Computed values

Crystal	Space group	System	Functional	Remark	Change in relaxed work of separation per Sb atom (bulk-to-surface segregation energy, negative if embrittling) [eV]	Relative change in relaxed cleavage energy compared with the pristine crystal [%]	Energy per unit cross-sectional area to cleave into two relaxed surfaces [J m-2]
AlN	P6<sub>3</sub>mc, No. 186	(10-10) cleavage through a layer of substitutional Sb on N sites, wurtzite-type, 1 Sb per 4 planar primitive cells (1.62 at./nm²), electrically neutral cell, fracture through the 1.79 Å gap between atomic planes, Al and N in the outermost layer of each face	DFT (r2SCAN)	not checked against measurements; may depend on the slab's thickness	-6.85	-36.7	3.07